a-Ga-Zn-O (cation ratio Ga:Zn = 1:1), O atom (bonded to 1 Ga and 3 Zn; 3.58 Å from the defect) at interstitial H (charge -1; as a hydroxyl; nearest metals Zn at 2.5 Å, Ga at 2.6 Å, Ga at 2.6 Å, Zn at 2.7 Å and Zn at 2.9 Å) by r2SCAN (remark: not checked against measurements; a learned potential made the glass; metals trap two of the electrons; without the cell's charged background, about 0.2 eV higher per unit of positive charge; with the core hole its sign may differ) -> O 1s binding energy shift in the initial-state approximation, relative to the O mean in the pristine film 0.14 eV, initial-state ΔBE(O 1s) vs. the same atom without the defect 0.05 eV
a-Ga-Zn-O (cation ratio Ga:Zn = 2:1), O atom (neighbours Ga at 1.84 Å (which has 5 O), Ga at 1.89 Å (5 O), Zn at 1.94 Å (5 O)), quenched, defect-free, sample ID 5, 1 eV broadening applied, energy calibrant: measured ZnO peak by LAK with a full core hole on r2SCAN geometries (remark: such values missed their lab check; a learned potential made the glass) -> oxygen K-edge XAS onset (0.25 Mb cross-section threshold) 532.52 eV, centre of gravity of the oxygen K-edge X-ray absorption spectrum over 528–548 eV 538.80 eV, position of the 1st of 3 absorption peaks at the O K edge 534.5 eV, O K-edge photoabsorption peak location (no. 2 of 3) 538.3 eV, oxygen K-edge NEXAFS peak position (3rd peak out of 3) 543.2 eV
Rh (Fm-3m), in shear on (110) along [1-10], other stresses relaxed by PBEsol -> true stress in shear at 1.4% strain 1.87 GPa, true stress in shear at 3.5% strain 4.64 GPa, true stress in shear at 7% strain 9.03 GPa, true stress in shear at 10.5% strain 13.0 GPa, true stress in shear at 14% strain 16.4 GPa
the aqueous conversion of [Hg(C2O4)2(H2O)2]²⁻ (distorted square pyramidal, singlet, ligand bound by 3 carboxyl O) to [Hg(C2O4)2(H2O)]²⁻ (square pyramidal, singlet, ligand bound by 4 carboxyl O), balanced by liquid water; ligand, in any protonation state: oxalate by r2SCAN-D4/SMD//B3LYP-D4 with no outer waters (remark: not checked against measurements) -> standard free energy change ΔG° at 25 °C -8.9 kJ mol⁻¹
the gas-phase ion-pair formation e⁻ + MgCpCl → MgCl⁺ + Cp⁻ + e⁻ by CCSD(T)//ωB97X-D3(BJ) (remark: not checked against measurements) -> 0 K thermochemical threshold energy 9.55 eV
monoclinic HfO2 (P21/c), Sn on Hf's site next to interstitial Cu, charge 0, spin 1/2, about C1 symmetry, nucleus: O with 3 Hf at 2.12 to 2.26 Å and 1 Sn at 2.21 Å, 2.21 Å from the atom with the most spin by r2SCAN on HSE06 geometries (remark: this charge is never the stable one) -> ¹⁷O quadrupolar coupling constant C_Q -1.97 MHz, Voronoi atomic spin population ρ 0.052 electrons
amorphous In-Ga oxide (In:Ga = 1:2), O atom (bonded to 1 In and 2 Ga; 3.36 Å from the defect) at an O vacancy holding one H (charge -1; as H on metal; the missing O was bonded to 1 In and 2 Ga; nearest metals Ga at 1.6 Å, In at 1.7 Å, Ga at 2.1 Å, Ga at 3.2 Å and Ga at 3.8 Å) by r2SCAN (remark: such values missed their lab check; a learned potential made the glass; metals trap two of the electrons, and in HSE06 such forms are almost never as stable as charge +1) -> oxygen-17 quadrupolar coupling C_Q 4.91 MHz, EFG asymmetry parameter η 0.55
low-cristobalite SiO2(101) (single-silanol coverage: 4.9 nm⁻²), band of the Si-O stretch of OH bonded to Hf and Si (one mode per cell) at the reacting site before the step O-HfI3* + NH3 → O-HfI2(NH2)* + HI (earlier: HfI4 binds at O-H and loses I as HI), 1.6 nm² surface cell by rev-vdW-DF2 -> average bond length for the stretching mode 1.692 angstrom
bare tetragonal SrTiO3(001), TiO2-ended, recoil ejection of Sr from the surface, individual trajectory of strontium recoiling perpendicularly outward from 1.85 Å below the slab's highest atom, initial kinetic energy 21.69 eV, 12 Sr–O bonds to the surface, 0 K, 1.21 nm² cell by r2SCAN molecular dynamics -> maximum restoring force F_max on Sr 7.91 eV/Å, outward z-displacement of Sr at max. force 1.16 angstrom, off-normal flight angle at the point of Sr escape 1 °, E_kin,∥(Sr) on clearing the surface 0.00 eV, slab KE as Sr clears the surface 5.59 eV, maximum substrate atom displacement at the moment of Sr escape 0.96 angstrom
the aqueous oxidation of the Si-Ge bond of SiH2-Ge on an edge of a ten-atom cage cut from silicon and capped with H, as on a (100) face, with Si elsewhere (a cluster model of SiGe) by HO2⁻, 3 further explicit waters, etchant at 1 mol/L, multistep oxidation by ωB97M-V/C-PCM//B3LYP-D4 (remark: this method missed its lab check) -> reactant-complex free energy at 25 °C, referenced to the free reactants 28.2 kJ mol⁻¹, Gibbs free energy of the first transition state (Si-O bond formation) relative to the separated reactants at 25 °C 30.8 kJ mol⁻¹, Gibbs energy of the addition intermediate at 25 °C measured from the isolated reactants -3.6 kJ mol⁻¹, ΔG(TS2) vs. separated reactants (Ge–O forming, Si–Ge and O–O breaking, 25 °C) 40.3 kJ mol⁻¹, relative free energy of the product complex (PC) at 25 °C, with the sum of the isolated reactants set to zero -382.9 kJ mol⁻¹
amorphous In-Ga-Zn oxide (In:Ga:Zn = 3:1:2), O atom (bonded to 3 In and 1 Ga; 3.52 Å from the defect) at an O vacancy holding one H (charge -1; as H on metal; the missing O was bonded to 1 In, 1 Ga and 2 Zn; nearest metals Ga at 2.0 Å, Zn at 2.1 Å, Zn at 2.1 Å, In at 2.5 Å and Ga at 3.3 Å) by HSE06 on r2SCAN geometries (remark: such values missed their lab check; a learned potential made the glass; it may ionize in a larger cell; metals trap two of the electrons, and in HSE06 such forms are almost never as stable as charge +1) -> oxygen-17 quadrupolar coupling C_Q -1.45 MHz
reaction Al(N(CH3)2)Cl2* → Al(N(CH3)2)Cl* + Cl* on Al/Cu-terminated θ-CuAl2(101) by harmonic transition-state theory on RPBE//rev-vdW-DF2 -> 200 °C forward rate constant, log10(k/s⁻¹) 8.0, 300 °C forward rate constant, log10(k/s⁻¹) 8.8, 400 °C forward rate constant, log10(k/s⁻¹) 9.3, log10 k_b (s⁻¹ per site, unit coverages) at 300 °C 9.5, log10 of the fraction of gas-phase collisions with the surface that lead to reaction at 300 °C -1.3